Simulation summary

Calculations on Au_i in alpha-quartz silica (charge 0, spin 1/2, about C1 symmetry, nucleus: O with 2 Si at 1.62 to 1.63 Å, 2.65 Å from the atom with the most spin) with hybrid DFT (HSE06) (remark: this charge is never the stable one) yield a net p spin on the atom (in its PAW sphere) of 0.010 electrons.
Calculations on interstitial Hf in monoclinic HfO2 in P21/c (charge -1, spin 1/2, about C1 symmetry, nucleus: O with 4 Hf at 2.14 to 2.28 Å, 3.55 Å from the atom with the most spin) with hybrid DFT (HSE06) yield a net p spin on the atom (in its PAW sphere) of 0.013 electrons.
With hybrid DFT (HSE06), we obtain for C on N's site next to interstitial O in β-Si3N4 in P63/m (charge 0, spin 1/2, on the N site with 3 Si at a mean 1.74 Å, about Cs symmetry, nucleus: N with 3 Si at 1.72 to 1.74 Å, 4.01 Å from the atom with the most spin, mean of 2 alike) a net p spin on the atom (in its PAW sphere) of 0.009 electrons.